{"compound": "Rh(hfac)(CO)2 adsorbed on Rh(211) precovered with 10.1 H per nm²", "system": "1.78 nm² cell, hfac: hexafluoroacetylacetonate", "method": "rev-vdW-DF2", "longest C–C bond in the adsorbed species [angstrom]": 1.53, "length of the longest C-F bond within the adsorbed species [angstrom]": 1.36}
{"compound": "Hf(N(CH3)2)2(NH2)Cp adsorbed on Hf/N-terminated HfN(100)", "method": "rev-vdW-DF2", "longest C–C bond in the adsorbed species [angstrom]": 1.42}
{"compound": "CH3CH(CH3)OH adsorbed on Mo(110) precovered with 10.7 CO per nm²", "system": "1.12 nm² cell", "method": "rev-vdW-DF2", "longest C–C bond in the adsorbed species [angstrom]": 1.53, "d(C–O) in the adsorbate [angstrom]": 1.44}
{"compound": "Ta(NH2)Cp(CO)2 adsorbed on N-terminated ε-TaN(10-11)", "method": "rev-vdW-DF2", "longest C–C bond in the adsorbed species [angstrom]": 1.43, "length of the longest C-O bond within the adsorbed species [angstrom]": 1.36, "d(Ta–N) in the adsorbate [angstrom]": 2.26}